Relaxed structures from a DFT study of the gas-phase ligand exchange Co(EtCp)2 + AlH3 → CoH(EtCp) + AlH2(EtCp)

They can include metastable forms and fragments. Learned potentials proposed many of the starting structures.

A free molecule (14 C, 1 Co and 18 H atoms, quartet), relaxed in ωB97X-D3(BJ):
33
pbc="F F F"
Co 0.876 -0.567 -0.573
C -1.765 -1.008 2.162
H -0.826 -0.456 2.324
H -2.542 -0.563 2.803
H -1.607 -2.043 2.504
C -2.177 -0.965 0.691
H -2.418 0.072 0.402
H -3.112 -1.538 0.557
C -1.136 -1.504 -0.259
C -0.169 -2.516 0.01
H -0.012 -3.011 0.969
C 0.576 -2.76 -1.177
H 1.396 -3.47 -1.283
C 0.079 -1.899 -2.192
H 0.438 -1.843 -3.22
C -0.976 -1.121 -1.627
H -1.581 -0.381 -2.152
C -1.01 2.821 -0.378
H -1.852 3.414 0.011
H -1.42 1.928 -0.877
H -0.504 3.427 -1.146
C -0.05 2.428 0.744
H -0.603 1.907 1.543
H 0.36 3.342 1.21
C 1.096 1.553 0.299
C 1.795 0.618 1.116
H 1.582 0.415 2.167
C 2.817 0.004 0.335
H 3.53 -0.743 0.684
C 2.749 0.555 -0.977
H 3.401 0.305 -1.814
C 1.687 1.506 -0.996
H 1.376 2.093 -1.861

The reactants' complex (1 Al, 14 C, 1 Co and 21 H atoms, doublet), relaxed in ωB97X-D3(BJ):
37
pbc="F F F"
Co -0.683 0.164 0.753
C 0.218 -0.542 -2.916
H 0.631 0.356 -2.434
H 0.943 -0.904 -3.662
H -0.687 -0.226 -3.457
C -0.093 -1.63 -1.893
H 0.839 -2.004 -1.44
H -0.544 -2.5 -2.403
C -1.031 -1.208 -0.792
C -2.034 -0.192 -0.86
H -2.221 0.462 -1.708
C -2.704 -0.166 0.389
H -3.489 0.532 0.675
C -2.204 -1.254 1.189
H -2.521 -1.492 2.204
C -1.198 -1.905 0.457
H -0.583 -2.736 0.801
C 2.841 -1.571 0.601
H 3.618 -1.994 -0.054
H 1.958 -2.228 0.549
H 3.221 -1.605 1.634
C 2.495 -0.144 0.183
H 2.23 -0.113 -0.885
H 3.389 0.495 0.289
C 1.379 0.479 0.983
C 0.775 1.757 0.702
H 1.081 2.427 -0.102
C -0.188 2.012 1.712
H -0.795 2.911 1.821
C -0.159 0.912 2.634
H -0.791 0.812 3.516
C 0.858 0.017 2.226
H 1.115 -0.922 2.715
Al -1.346 2.849 -0.748
H -0.818 2.338 -2.156
H -2.872 2.662 -0.346
H -0.631 4.155 -0.178

An intermediate (1 Al, 14 C, 1 Co and 21 H atoms, doublet), relaxed in ωB97X-D3(BJ):
37
pbc="F F F"
Co 0.655 0.198 -0.042
C -1.513 2.602 1.896
H -2.202 3.454 1.997
H -2.023 1.825 1.306
H -1.338 2.196 2.905
C -0.21 3.046 1.233
H 0.25 3.849 1.837
H -0.418 3.486 0.245
C 0.827 1.967 1.065
C 1.027 0.819 1.926
H 0.405 0.55 2.778
C 2.15 0.109 1.456
H 2.539 -0.825 1.863
C 2.63 0.779 0.286
H 3.468 0.454 -0.332
C 1.853 1.956 0.085
H 1.962 2.679 -0.723
C -0.729 -2.954 1.144
H -1.597 -2.28 1.202
H 0.144 -2.399 1.526
H -0.908 -3.81 1.814
C -0.495 -3.413 -0.3
H 0.359 -4.112 -0.329
H -1.372 -3.98 -0.654
C -0.237 -2.272 -1.248
C -1.117 -1.74 -2.18
H -2.134 -2.094 -2.364
C -0.524 -0.581 -2.794
H -0.82 -0.15 -3.756
C 0.804 -0.452 -2.236
H 1.58 0.21 -2.621
C 0.979 -1.497 -1.294
H 1.932 -1.808 -0.862
Al -1.326 0.898 -1.52
H -0.814 2.344 -1.963
H -2.903 0.721 -1.349
H -0.885 0.222 0.002
